First-principles data

Sr4NiRe2O12 (R-3m); r²SCAN+U shifted to the HSE06 gap; refractive index at 589 nm (E ⊥ c): 2.44; nc(589 nm): 2.42
monoclinic NaTiO(AsO₄) (P2₁/c); r2SCAN; per-atom electron population of the occupied O(2p) states: 5.0; centre of gravity of the occupied O 2p states with respect to the top of the valence band: -2.06 eV
hexagonal intermetallic Y₂Co₃Ga (P6₃/mmc); r²SCAN + SOC; magnetocrystalline anisotropy energy per unit volume: -0.35 MJ/m³; magnetocrystalline anisotropy (MCA): -0.072 meV per magnetic atom; spin part of the magnetisation: 0.46 T
orthorhombic intermetallic LaTi₂Sn (Cmcm); r2SCAN; Drude plasma frequency: 1.61 eV; rms Fermi velocity ⟨v_F²⟩^(1/2): 2.20 ×10⁵ m/s; figure of merit ρ0λ: 47.2 ×10⁻¹⁶ Ω m²; ħω_p,min: 1.49 eV; largest intraband plasma frequency: 1.72 eV; resistivity × MFP along the best axis: 40.0 ×10⁻¹⁶ Ω m²